Simulation summary

Experimentally, unstrained W (Im-3m) has a density of 19.25 g/cm³ (near STP). wolfram (Im-3m) (ε_biax = -1% in the (001) plane) was studied in GGA-PBEsol, where its density equals 19.71 g/cm³, its average nearest-neighbor distance ⟨dNN⟩ equals 2.720 Å, its shortest W nearest-neighbour distance equals 2.720 Å, its maximum first-shell W–neighbour separation r_max equals 2.720 Å and its lattice strain Δd/d0 of the (001) planes equals 0.815 %.

strontium difluoride (Fm-3m) (lattice fixed to that of HgF2) was studied in HSE06@PBE, where its computed lowest direct bandgap equals 9.877 eV.

Within GGA-PBEsol, calcium carbodiimide (R-3m) (+1.6% equibiaxial strain in (0001), other strain components zero) is found to have an electron effective mass of 0.61 m₀.

Within PET-OMat-S (machine-learned potential), CdIn2 (Fm-3m) is found to have a mean atomic volume of 28.5 Å³ per atom.

In3P2N (I-4m2) was studied in PET-OMAD-S (machine-learned potential), where its formation energy from the elements equals -0.03 eV atom⁻¹.

Within GGA-PBEsol, ordered Ga0.5Al0.5N (P3m1) (ε_biax = +1% in the (0001) plane) is found to have a lattice strain Δd/d0 of the (0001) planes of -0.514 %.

Experiment gives NiAl3 (Pnma) a band gap of 0 eV (metallic, no gap). Within vdW-DF2, nickel trialuminide (P-6m2) is found to have a computed Eg of 0.00 eV.

GaBAsSb (R3m) was studied in GGA-PBE, where its mean atomic volume equals 21.1 Å³ per atom.

ordered In0.5Al0.5N (R-3m) was studied in PET-OMAD-S (machine-learned potential), where its mean atomic volume equals 10.4 Å³ per atom.

In experiments on unstrained MgB2 (P6/mmm), the band gap is 0 eV (a metal, no gap). hexagonal magnesium diboride (+0.8% uniaxial deformation along [0001]) was studied in GGA-PBEsol, where its computed Eg equals 0.00 eV.

Within GGA-PBE, hcp Hf (P63/mmc) (+3% shear strain between [0001] and [11-20]) is found to have a DOS within ~0.2 eV of EF of 0.807 states/eV per atom, a mean Fermi velocity ⟨vF⟩ of 3.864 10⁵ m/s, a strain energy per atom of 3.684 meV/atom and a shear stress of 1.670 GPa.

In4P3Bi (I-42m) was studied in LDA, where its formation energy from the elements equals -0.12 eV atom⁻¹.